Simulation summary

Fe2Co3Ge in C2/m / PET-OMat-S (machine-learned potential) / enthalpy of formation: -0.06 eV atom⁻¹
orthorhombic BiPSr2Zn in Cmc2_1, at 4 GPa / HSE12 / calculated electronic band gap: 0.63 eV
orthorhombic Al5Ru3Ti in Imm2 / SevenNet-l3i5 (machine-learned potential) / cell volume per atom: 17.1 Å³/atom
SrCaNI in P-6m2, P3m1 order with 0% unlike pairs / DFT (r2SCAN) / cell volume per atom: 24.9 Å³/atom
tetragonal ClHoIn2O4 in P4/mmm / DFT (r2SCAN) (remark: doubtful: the cell isn't fully relaxed) / magnetic moment per atom: 0.50 Bohr magnetons per atom
monoclinic Br12OsS2 in C2/m / r²SCAN+rVV10 / crystal density: 4.326 g/cm³ / average nearest-neighbor distance: 2.349 Å / cell length a: 13.92 Å / b lattice parameter: 11.19 Å / cell length c: 6.263 Å / interaxial angle β in the conventional cell: 107.3 °
TiNi4Ge5 in P4/mmm / mBEEF / density of electronic states g(E) within roughly 0.2 eV on either side of the Fermi level: 0.401 states/eV per atom
chalcopyrite AlCuS2 / DFT (PBEsol) / calculated min. direct gap: 1.761 eV; vs experiment: band gap 3.49 eV (chalcopyrite)
triclinic Mg2MnO6Te in P1, spins parallel / DFT (r2SCAN) / magnetic moment per atom: 0.50 Bohr magnetons per atom
hexagonal BaCu2Pt3 in P6/mmm, +1.2% uniaxial strain along [0001] / r²SCAN+SOC / density of electronic states g(E) within roughly 0.2 eV on either side of the Fermi level: 0.445 states/eV per atom / E_strain: 1.211 meV atom⁻¹ / stress along the uniaxial loading direction (positive for tension): 2.135 GPa
orthorhombic Cu5Pd4 in Immm / EAM (force field) / cell volume per atom: 13.3 Å³/atom
tetragonal C2OZr6 in P4_2/mnm, on the lattice of Ti6C2O / hybrid DFT (HSE06) / calculated electronic band gap: 0.00 eV
rhombohedral Br2CsI4Rb in R-3m / DD-r²SCANH / calculated min. direct gap: 3.453 eV
tetragonal Mo5NbTa4 in P4/mmm / SCAN / density of electronic states g(E) within roughly 0.2 eV on either side of the Fermi level: 0.623 states/eV per atom
PdAu5In2 in Pmm2 / MACE-MPA-0 (machine-learned potential) (remark: without LO-TO splitting) / maximum zone-center phonon frequency (no LO-TO splitting): 137 cm^-1
orthorhombic Mo3NiW2 in Pmmm / DFT (PBEsol) / enthalpy of formation: 0.32 eV atom⁻¹
hexagonal NaScTe2 in P6_3/mmc / mTASK / calculated min. direct gap: 2.192 eV
monoclinic Cl6InLu in C2/c / r²SCAN+D3(BJ) / calculated electronic band gap: 4.35 eV
FeTe in Cmcm, on the lattice of VTe / DFT (r2SCAN) / magnetic moment per atom: 0.00 Bohr magnetons per atom
tetragonal O2Te in P4_2/mbc / GAM / median optical excitation energy: 6.234 eV
monoclinic benzene (C6H6) in P2_1/c, +3% biaxial strain in the (001) plane, other dimensions held / rVV10 / E_strain: 0.971 meV atom⁻¹ / average in-plane stress (tensile positive): 0.504 GPa
rhombohedral F6SbTl in R-3m, started as C2/m / hybrid DFT (HSE06) / incompressibility: 15 GPa
hexagonal Mo2NbSe4Te2 in P-6m2, +0.8% uniaxial strain along [11-20] / rev-vdW-DF2 / density of electronic states g(E) within roughly 0.2 eV on either side of the Fermi level: 0.451 states/eV per atom / near-EF spin polarization: -5.78 % / max. atomic spin moment ms: 0.207 μB / E_strain: 0.286 meV atom⁻¹ / stress along the uniaxial loading direction (positive for tension): 0.374 GPa
monoclinic Li2Na2O2S2Ti in C2/m, at 12 GPa / DFT (r2SCAN) / threshold energy for strong absorption (10 per micrometer): 1.867 eV / optical reflectivity at a wavelength of 589 nm: 25.14 % / real part of the complex refractive index at 589 nm: 2.736 / k (589 nm): 0.813 / real part of the complex refractive index at 193 nm: 2.364 / k (193 nm): 0.975
rhombohedral MnO3Ti in R3c, -0.8% biaxial strain in the (0001) plane / DFT (LDA) / calculated electronic band gap: 1.05 eV
rhombohedral LiPtSr2 in R3m / DFT (r2SCAN) / cell volume per atom: 32.8 Å³/atom
Y6FeAs2 in P-62m / HSE12 / magnetic moment per atom: 0.11 Bohr magnetons per atom
hexagonal GaIn2Mg3Sr3 in P-62m / DFT (PBEsol) (remark: without LO-TO splitting) / maximum zone-center phonon frequency (no LO-TO splitting): 191 cm^-1
monoclinic MnMoSe3Te in Pm / rev-vdW-DF2 / ⟨d⟩ from the Mn site to its 6 NNs: 2.490 Å
orthorhombic Rh4RuSi5 in Cmmm / PET-OMat-S (machine-learned potential) / cell volume per atom: 13.1 Å³/atom
tetragonal CsNa2PSe4 in I-42m / AK13 / ε∞ (isotropic average): 3.327 / mean long-wavelength refractive index: 1.824 / double refraction (ne − no): 0.013
orthorhombic Sc4Se3Sn in Cmmm, -0.75% biaxial strain in the (010) plane / DFT (r2SCAN) / cell length a: 7.865 Å / b lattice parameter: 11.20 Å / cell length c: 3.893 Å / crystal density: 5.186 g/cm³ / average nearest-neighbor distance: 2.756 Å / shortest bond length from Sc to its first coordination sphere: 2.724 Å